Calculated properties

Compound  Symmetry  Case  Method  Remark  Substitution energy [eV]
Ta<sub>2</sub>Mo<sub>3</sub>CrC<sub>6</sub>  P3m1  Si<sub>C</sub> (site 1 of 6), site fraction 1/24  MACE-MPA-0 (machine-learned potential)  -  2.12
Ti<sub>4</sub>Ir<sub>7</sub>Si<sub>6</sub>  Im-3m  Ta<sub>Ti</sub>, site fraction 1/8  DFT (r2SCAN)  -  1.46
In5P3S3  Pm  Tl substituting for In (next to 1 P and 3 S), 1 in 15  DFT (PBEsol)  -  1.07
Fe<sub>2</sub>TlS<sub>2</sub>  I4/mmm  Mn<sub>Fe</sub>, site fraction 1/10  MS0  doubtful: it includes the strain energy of another functional's geometry  -0.10
FrRbSb3  Fmmm  P substituting for Sb (site 1 of 2), 1 in 18  hybrid DFT (HSE06)  -  0.16
ordered Hf<sub>0.875</sub>Ti<sub>0.125</sub>C  C2/m  Zr<sub>Hf</sub> (site 4 of 4), site fraction 1/14  DFT (PBEsol)  -  0.19
orthorhombic Zr₂Pt₂AlBi  Fdd2  Co-on-Pt substitution, 1 in 8  r2SCAN+rVV10  -  2.27
WMn<sub>2</sub>Si  Fm-3m  Ta<sub>W</sub>, site fraction 1/8  r2SCAN+SOC  doubtful: it includes the strain energy of another functional's geometry  -0.57
Ac<sub>2</sub>NOCl  P3m1  I<sub>Cl</sub>, site fraction 1/9  optPBE-vdW  -  1.39
tantalum monoarsenide  I4<sub>1</sub>md  Pb<sub>As</sub>, site fraction 1/18  DFT (PBEsol)  -  3.37
Hf2NiAl3  P63/mmc  Mo substituting for Hf, 1 in 12  hybrid DFT (HSE06)  -  0.38
Pt3Al  Pm-3m  Ge substituting for Al, 1 in 8  DFT (PBEsol)  -  1.54